DFT results

- Si<sub>3</sub>N<sub>4</sub> on the polar planes of Al<sub>0.25</sub>Ga<sub>0.75</sub>N, N atom (bonded to 1 Si at 1.91 Å and 3 Ga at 1.97 to 2.17 Å; 5.1 Å from the defect's centre; 0.6 Å into the Al0.25Ga0.75N from the interface at the N face (000-1) of Al0.25Ga0.75N) at an N vacancy (charge +3; 2.3 Å into the amorphous Si3N4 from the interface at the N face (000-1) of Al0.25Ga0.75N) in a stack: PBEsol ΔSCF on HSE06 geometries (remark: atoms' shifts narrowly missed their lab check; one small model of the interface; includes a wider rearrangement of the stack) ΔE<sub>B</sub>(N 1s) relative to the same atom in the defect-free system 1.97 eV, initial-state term of ΔE<sub>B</sub>(N 1s) relative to the same atom in the defect-free model 2.11 eV, contribution of final-state screening to the nitrogen 1s XPS shift compared with the same atom without the defect -0.14 eV
- surface reaction CH<sub>3</sub>N(CH<sub>2</sub>)CH<sub>2</sub>CH<sub>2</sub>N(CH<sub>3</sub>)CH<sub>3</sub>_ads → CH<sub>3</sub>N(CH<sub>2</sub>)CH<sub>2</sub>CHN(CH<sub>3</sub>)CH<sub>3</sub>_ads + H_ads on CoSi(100), Co/Si termination: harmonic transition-state theory on optB88-vdW//rev-vdW-DF2 (remark: the same calculation in rev-vdW-DF2 missed its lab check on barriers) log10 of the forward rate constant in s⁻¹ at 200 °C 4.3, log10 of the forward rate constant in s⁻¹ at 300 °C 6.2, log10 of the forward rate constant in s⁻¹ at 400 °C 7.6, common logarithm of the rate constant of the back reaction in s⁻¹ per site, at 300 °C and unit coverages 7.0
- Al<sub>2</sub>O<sub>3</sub>-covered, cation-terminated In<sub>0.5</sub>Ga<sub>0.5</sub>As(001), O atom (bonded to 3 Al at 1.77 to 1.92 Å; 5.5 Å from the defect's centre; 5.2 Å into the amorphous Al2O3 from the interface) at an O vacancy (charge 0; 5.8 Å into the amorphous Al2O3 from the interface) in a stack: r2SCAN ΔSCF on HSE06 geometries (remark: atoms' shifts narrowly missed their lab check; one small model of the interface; the alloy is an ordered stand-in; not converged with the cell's size) ΔE<sub>B</sub>(O 1s) relative to the same atom in the defect-free system 0.23 eV
- the reaction Ir(CH2CHCH2)(CH2CHCH)* → Ir(CH2CHCH2)* + CH2CHCH* on Ir(111): optB88-vdW//rev-vdW-DF2 (remark: this method puts whole depositions too far uphill) energy of reaction with all species adsorbed separately 0.12 eV
- gas-phase reaction Ca(NMe2)2 → CaH(NMe2) + MeN=CH2: PBE0-D3(BJ) (remark: not checked against measurements) heat of reaction at 298 K (ΔH, negative if exothermic) 171.9 kJ mol⁻¹, entropy change of the reaction at 298 K and 1 bar 171 J/(mol K)
- amorphous In-Ga-Zn oxide (In:Ga:Zn = 1:3:6), O atom (bonded to 1 In, 1 Ga and 2 Zn; 2.88 Å from the defect) at interstitial H (charge +1; as a hydroxyl; nearest metals Zn at 2.5 Å, In at 2.5 Å, Zn at 2.8 Å, In at 2.8 Å and Zn at 2.8 Å): LAK on r2SCAN geometries (remark: such values missed their lab check; a learned potential made the glass) electric quadrupole coupling constant C_Q of the O-17 nucleus -1.85 MHz
- α-TiAu, r2SCAN structure: r2SCAN + Boltzmann transport with a constant relaxation time (remark: this method missed its lab check on Hall coefficients for a constant mean free path; so anisotropic that a polycrystal's value can lie far from the mean) normal Hall coefficient at 295 K (low field along a, negative for n-type conduction) 0.086 ×10⁻¹⁰ m³/C, low-field ordinary Hall coefficient R<sub>H</sub> at 295 K for B ∥ c 1.49 ×10⁻¹⁰ m³/C, ordinary Hall coefficient R<sub>0</sub> in the weak-field limit at 295 K, averaged over directions (negative for electron-like carriers) 0.555 ×10⁻¹⁰ m³/C
- isolated system of one neutral lithium atom and one neutral carbon atom, lowest electronic state found, classical scattering by the repulsive part of the potential, C striking Li at rest, by laboratory energy: scalar-relativistic r2SCAN (remark: not checked against measurements) −(1/N)(dE/dx)_n at E = 273 eV 94.5 eV Å², −(1/N)(dE/dx)_n at E = 819 eV 122 eV Å², −(1/N)(dE/dx)_n at E = 2731 eV 128 eV Å², −(1/N)(dE/dx)_n at E = 8192 eV 98.5 eV Å²